Within r2SCAN, Ag3BiF6 (space group No. 14) is found to have a r2SCAN band gap without spin-orbit coupling of 2.63 eV.
O9V2Zn4 (space group No. 165) was studied in r2SCAN, where its r2SCAN band gap without spin-orbit coupling equals 1.64 eV.
Within r2SCAN, BrH2I (space group No. 8) is found to have a r2SCAN band gap without spin-orbit coupling of 3.97 eV.
Within r2SCAN, C15H15N3O5Zn (space group No. 2) is found to have a r2SCAN band gap without spin-orbit coupling of 3.10 eV.